Computed values

According to r²SCAN+rVV10, the reaction Ga (adatom) + Al (top layer) → Ga (top layer) + Al (adatom) (incorporation of an adatom) on clean AlN(10-10) (1.23 nm² cell) has a mean length of the Ga atom's bonds to the host (as an adatom) of 2.79 Å and a mean length of the Ga atom's bonds to the host (in the top layer) of 2.15 Å.